Simulation summary

Q: What does rVV10 give for a Zn-on-Tl substitution in BaTl2S2 in R-3m (1 in every 14 substituted)?
A: The net spin moment of the cell is 1 μB and the largest spin moment on one atom is 0.135 μB.

Task: estimate the PBEsol result for WTi2IrO8 in Cmm2.
Answer: formation energy -2.30 eV/atom

Task: estimate the HSE06 result for a Ba-on-Sc substitution in rock-salt scandium monosulphide (1 in every 16 substituted) (remark: doubtful: it includes the strain energy of another functional's geometry).
Answer: substitution energy 1.54 eV

Q: What does r2SCAN give for a neutral O vacancy (1-fold site) in CdVO3 in Pnma (40-atom cell)?
A: The net spin moment of the cell is 8 μB and the largest spin moment on one atom is 0.820 μB.

Q: What does HSE06 give for a Bi-on-Ge substitution in La4GeAs2 in I-42d (1 in every 4 substituted)?
A: The substitution energy is -0.19 eV.

Q: What does PBEsol give for Hg3ZnTe4 in R3m?
A: The calculated band gap is 0.00 eV.

Q: What does HSE06 give for the RhCo4Ga5 (110) surface in P4/mmm (film 6.1 angstroms in thickness) (remark: doubtful: it includes the strain energy of another functional's geometry)?
A: The surface energy is 1.05 J/m2.

Task: estimate the LDA result for a substitutional Zr impurity in bcc elemental sodium (1 in every 32 substituted) (remark: doubtful: it includes the strain energy of another functional's geometry).
Answer: substitution energy 3.24 eV